Computed values

CuAlSnS4 in Imma | HSE | theoretical band gap E_g: 1.46 eV
Na3MnZr2Se6 in C2/m | HSE | theoretical band gap E_g: 0.00 eV
Na2BeGe2O6 in Fdd2 | HSE | theoretical band gap E_g: 5.43 eV
CoMn2S4 in C2/m | r²SCAN | theoretical band gap E_g: 0.00 eV